Simulation summary

We ran ωB97X-D3(BJ) on gaseous SnH2(vinyl)⁻ (singlet, anion of: dihydrido(vinyl)tin) and found that its Hirshfeld charge on Sn is -0.23 e, its Hirshfeld partial charge of each terminal H ligand at the Sn center is -0.19 e and its vinyl group Hirshfeld charge is -0.38 e.
We ran r²SCAN+rVV10 on r²SCAN geometries on cleavage through a sheet of Cd on Al sites in the (111) plane of Al [Fm-3m] (3.63 Cd per nm² or 1 per 4 primitive cells of the plane, neutral cell, cut between atomic planes 2.30 Å apart) (remark: not checked against measurements) and found that its change in unrelaxed cleavage energy per Cd atom with respect to the pristine crystal is -0.48 eV, its σ$_{max}$ of the rigid traction–separation curve (estimated at the r²SCAN peak position) is 11.7 GPa and its relative shift of the maximum traction from the pure-crystal value, estimated at the opening of maximum traction in r2SCAN is -16.7 %.
We ran r²SCAN ΔSCF on HSE06 geometries on an O atom (bonded to 2 Si at 1.65 to 1.66 Å with an angle of 148°; 3.7 Å from the defect's centre; 0.2 Å into the Si0.75Ge0.25 from the interface) at interstitial H (charge -1; 3.4 Å into the Si0.75Ge0.25 from the interface) in a stack of SiO$_{2}$/Si$_{0.75}$Ge$_{0.25}$(001) strained to Si (remark: atoms' shifts narrowly missed their lab check; one small model of the interface; the alloy is an ordered stand-in) and found that its O 1s core-level shift relative to the same atom in the defect-free structure is -0.34 eV.
We ran r²SCAN+rVV10 on dicobalt hexacarbonyl tert-butylacetylene adsorbed on amorphous Si3N4 with 4.3 NH2 and 4.3 NH per nm² (coverage 0.43 per nm², intact) (remark: one small patch, and a learned potential made the glass; the surface is metastable, as it has a lower form) and found that its adsorbate charge state from Bader charge analysis (net charge, electron gain negative) is -0.04 e and its adsorption-induced vacuum level shift is 0.22 eV.
We ran rev-vdW-DF2 on the reaction CH3CHCH* → CH2CHCH* + H* on Si-terminated tetragonal WSi2(112) and found that its C-H separation at the saddle point for the dissociating bond is 1.54 angstrom, its imaginary frequency of the transition state (magnitude, rigid slab) is 809 cm⁻¹, its total net Bader charge of the adsorbed species in the TS geometry is -1.16 e and its ZPE correction to the forward barrier is -0.15 eV.
We ran harmonic transition-state theory on r²SCAN+rVV10//rev-vdW-DF2 on the reaction SiIOCH(CH2N(CH3)2)(CH3)* → SiOCH(CH2N(CH3)2)(CH3)* + I* on Ni/Si-terminated NiSi(111) (remark: the same calculation in rev-vdW-DF2 missed its lab check on barriers) and found that its base-10 logarithm of the forward reaction rate constant in s⁻¹ at 200 °C is 12.0, its base-10 logarithm of the forward reaction rate constant in s⁻¹ at 300 °C is 12.0, its base-10 logarithm of the forward reaction rate constant in s⁻¹ at 400 °C is 12.1 and its log10 of the site-normalized backward rate constant in s⁻¹ at unit coverages, 300 °C is 0.7.
When an O monovacancy (V$_{O}$) in β-Ga$_{2}$O$_{3}$ (charge +1, spin 1/2, on the O site with 3 Ga at a mean 1.91 Å, about Cs symmetry, nucleus: Ga with 3 O at 1.84 to 1.87 Å, with the most spin) is calculated with HSE06 (remark: this charge is never the stable one; the isotropic part lacks core polarization), the principal value of A(⁶⁹Ga) closest to zero is 2046 MHz, the ⁶⁹Ga principal hyperfine coupling constant (second largest in magnitude) is 2046 MHz and the ⁶⁹Ga A-tensor eigenvalue of largest magnitude is 2268 MHz.
We ran harmonic transition-state theory on rev-vdW-DF2 on the loss of one Cl atom from adsorbed SiH$_{3}$Cl to the Co/Si-terminated CoSi$_{2}$(110) surface, leaving SiH$_{3}$* and Cl* (remark: this method missed its lab check on barriers; it probably has a faster way to split) and found that its base-10 logarithm of the forward reaction rate constant in s⁻¹ at 200 °C is 7.8, its base-10 logarithm of the forward reaction rate constant in s⁻¹ at 300 °C is 8.7, its base-10 logarithm of the forward reaction rate constant in s⁻¹ at 400 °C is 9.3, its log10 of the site-normalized backward rate constant in s⁻¹ at unit coverages, 300 °C is 1.7 and its log10 of the reactive uptake coefficient per gas-surface collision at T = 300 °C is -3.2.
We ran PBE0-D3(BJ)/SMD//B3LYP-D4 on the reaction of aqueous HF$_{2}$⁻ with Si(OSiH$_{3}$)$_{3}$-H (a cluster model of the native oxide on silicon) that breaks the Si-H bond (3 further explicit waters, etchant at 1 mol/L, associative path) (remark: this method missed its lab check; in ωB97M-V/SMD it lies below a neighboring minimum, so is no barrier from that side) and found that its ΔG of TS2 vs. separated reactants (Si–O cleavage, 25 °C) is 75.5 kJ mol⁻¹.
When AlMe2Cl adsorbed on a free monolayer of WSe2 (coverage 0.66 per nm², intact) is calculated with RPBE-D3//r²SCAN+rVV10 (remark: not checked against measurements), the E(adsorbate/surface) − E(surface) − ½E([AlMe2Cl]2) is -0.09 eV.
When gaseous Sc(NH2) (name: amidoscandium) is calculated with B2GP-PLYP-D3(BJ)//ωB97X-D3(BJ) (remark: not checked against measurements), the first VDE of the corresponding monoanion is 0.67 eV.
When tetrakis(dimethylamido)hafnium adsorbed on a full inhibitor layer of acetic acid (bound by AcOH + OH* → C2H3O2* + H2O; 5.7 per nm²), less one molecule per cell, on native oxide of Co metal (wurtzite CoO(0001) model, 5.7 bridging OH groups per nm²) (1.40 nm² cell) is calculated with rev-vdW-DF2//r²SCAN+rVV10 (remark: not checked against measurements; this method nearly closes the oxide's gap), the E$_{ads}$ of the molecule (negative = bound) is -0.70 eV.
We ran rev-vdW-DF2 on pseudomorphic V on Mo(100) (remark: the same calculation in r2SCAN+rVV10 missed its lab check on wetting) and found that its formation energy per atom of monolayer 1 relative to the unstrained bulk metal (negative = wetting) is -0.43 eV, its ΔE per atom for adding monolayer 2 from unstrained bulk metal is -0.01 eV, its ΔE per atom for adding monolayer 3 from unstrained bulk metal is -0.16 eV, its energy per unit area to cover the bare substrate with one monolayer taken from the bulk metal is -0.69 J m⁻² and its subsurface burial energy of the first monolayer, per atom (negative if burial is favored) is 0.21 eV.
We ran r²SCAN on the Ru/a-W$_{2}$B/Ru junction with an approximately 10 Å film of melt-quenched W$_{2}$B between hcp Ru(0001) slabs (the lowest in energy of 3 small samples, listed from the bottom up, close-packed rows parallel) (remark: this method missed its lab check; a learned potential made the glass; the film has reacted with the leads; it has moments that may be an artifact) and found that its rigid W$_{sep}$ at the weakest rigid cut is 5.37 J m⁻², its work of separation with relaxation, at the weakest rigid cut is 4.96 J m⁻², its W$_{sep}$ (rigid), lower Ru to W$_{2}$B is 6.19 J m⁻² and its unrelaxed W$_{ad}$, W$_{2}$B/upper Ru is 5.73 J m⁻².
When the anatase polymorph of TiO$_{2}$ with substitution of 2 Ti by Sc and 2 O by F in every 8 formula units (lowest arrangement found, stress-free, space group C2/m, the ideal anatase cell's axes a ≤ b, single domain at 0 K and fixed strain) is calculated with LDA (remark: the same calculation in r2SCAN+rVV10 missed its lab check), the average total (electronic + ionic) dielectric constant is 30.0, the static dielectric constant ε$_{0}$ in the a direction is 34.6, the static ε$_{r}$ along b is 38.1 and the ε$_{c}$(0) is 17.4.
When InMe3 adsorbed on bare anatase TiO2(101) (coverage 0.86 per nm², intact) is calculated with rev-vdW-DF2//r²SCAN+rVV10 (remark: not checked against measurements), the adsorption energy E$_{ads}$ (negative = exothermic) is -0.89 eV.